NbVCO (R3m), (11-20) surface plane, 6.1 Å thick film; GGA-PBEsol; work function: 3.7 eV
SrLa (P-6m2), (11-20) surface plane, 7.7 Å thick film; optB88-vdW; work function: 1.5 eV
Ti, thin (0001)-oriented layer, thickness t ≈ 9 Å; r²SCAN; work function: 4.5 eV
NaBi (P4/mmm), (110) surface, 14.4 Å film; GGA-PBEsol; work function: 3.1 eV
TiPtSe2Te2 (P3m1), freestanding sheet, 1L; GGA-PBE (remark: doubtful); work function: 5.0 eV
Y2Al3As2 (C2/m), (001) surface plane, 21.0 Å thick film; GGA-PBEsol; work function: 3.7 eV
AuAg2 (P-3m1), (10-11) surface plane, 4.8 Å thick film; GGA-PBEsol; work function: 5.0 eV
NiAgIn3 (P3m1), (11-20) surface plane, 7.0 Å thick film; GGA-PBEsol; work function: 4.3 eV
rocksalt ZrN, (001) surface plane, 11.5 Å thick film; vdW-DF; work function: 2.2 eV; vs measured: ZrN (Fm-3m): work function 3.9 eV
ordered W0.5Mo0.5 (Cmmm), (010) surface plane, 6.7 Å thick film; GGA-PBE; work function: 4.8 eV
HfTa2C3, thin (001)-oriented layer, thickness ≈ 10 Å, indexed as {110} in the underlying cubic cell; r²SCAN; work function: 4.3 eV
Hf2Au (I4/mmm), (110) surface plane, 11.3 Å thick film; GGA-PBE; work function: 3.9 eV
ordered Ta0.25Nb0.75Ru, thin (010)-oriented layer, roughly 12 angstroms thick, using the ordered phase's crystallographic axes; WC; work function: 4.5 eV
TaMn2Al (Fm-3m), (110) surface plane, 4.2 Å thick film; GGA-PBEsol; work function: 4.6 eV
B2 MgLa, (110) surface plane, 8.4 Å thick film; r²SCAN; work function: 3.3 eV
LaCu2Sn2 (P4/nmm), (100) surface plane, 9.0 Å thick film; GGA-PBE; work function: 4.0 eV
D024 TiNi3, (0001) surface plane, 14.6 Å thick film; GGA-PBE; work function: 5.0 eV
CeCo2Si2 (I4/mmm), (100) surface plane, 5.8 Å thick film; r2SCAN+rVV10; work function: 4.1 eV
Cu, (111) surface plane, 6.2 Å thick film; GGA-PBEsol; work function: 4.9 eV; vs measured: work function 4.76 eV ((111) face, photoelectric)
Sr2Pb3 (P4/mbm), (100) surface, 8.4 Å film; r2SCAN+D3(BJ); work function: 3.3 eV
VSi2, thin (0001)-oriented layer, thickness of about 10 Å, with substitution of the outermost V by Ta; DFT-LDA (remark: doubtful); work function: 4.2 eV
Au3Bi (Pmmn), (100) surface, 9.3 Å film; RPBE; work function: 4.5 eV
CoCuSbAs (P3m1), (11-20) surface plane, 5.7 Å thick film; GGA-PBEsol; work function: 4.7 eV
PtSTe (P3m1), (11-20) surface plane, 7.7 Å thick film; GGA-PBE; work function: 5.0 eV